When a (101) slab of Sc5Ru4Ga (space group P4/mmm) (t_film = 9.4 Å) is calculated with r2SCAN+rVV10, the surface formation energy is 2.4 J m-2.

We ran r2SCAN on Mg2CdAg3Cu2 (space group C222) and found that its cell volume per atom is 16 Å³/atom.